| Compound | Space group | System | Method | Remark | Result |
|---|---|---|---|---|---|
| interstitial La in amorphous MgSiO₃ | - | charge state q = +1, lowest-energy site per supercell, averaged over supercells | r2SCAN | a learned potential made the glass | net Bader charge of La 2.19 e; total magnetization 0.0 μ_B |
| interstitial La in amorphous W₆₄B₂₀N₁₆ | - | initially placed in the largest voids and relaxed, averaged over sites | r2SCAN | a learned potential made the glass | electrons lost by La at the lowest-barrier hop's transition state (Bader analysis) 1.40 e; QTAIM atomic volume of La at the saddle point of the hop with the smallest migration barrier 17.9 Å³; magnetic moment of La at the saddle point of the lowest-barrier hop 0 μ_B; distance from La to its nearest atom at the easiest hop's saddle 2.41 Å |
| hexagonal lanthanum sesquioxide | P3̄m1, No. 164 | (Si_{La}–Hᵢ) defect complex, charge state -2 | r2SCAN | - | QTAIM charge of a single La atom 5.1 Å away from the defect centre 2.08 e; QTAIM charge of a single O atom 5.5 Å away from the defect centre -1.41 e; QTAIM charge of a single La atom 7.3 Å away from the defect centre 2.08 e |
| IrO₂ (iridium(IV) oxide) | P4₂/mnm, No. 136 | vacancy-assisted lanthanum migration, substitutional on the Ir site, paired with V_Ir | r2SCAN | a structure wasn't relaxed in its final electronic state | q_Bader(La) at the transition state 2.20 e; m_La at the TS 0.01 μ_B; saddle-point relaxation volume 12.0 Å³; minimum La-O distance at the transition state 2.24 Å |
| ScAl | Pm3̄m, No. 221 | La_{Al} defect | r2SCAN | - | La Bader charge -0.20 e; magnetic moment on the La atom 0 μ_B; defect relaxation volume 24.2 Å³; d_min(La-Sc) 2.75 Å; d_min(La-Al) 3.20 Å |
| TiB₂ (titanium diboride) | P6/mmm, No. 191 | vacancy-assisted lanthanum migration, substitutional on the Ti site, paired with V_Ti | r2SCAN | - | q_Bader(La) at the transition state 1.20 e; m_La at the TS 0 μ_B; saddle-point relaxation volume 22.1 Å³; minimum La-B distance at the transition state 2.48 Å; minimum La-Ti distance at the transition state 2.99 Å |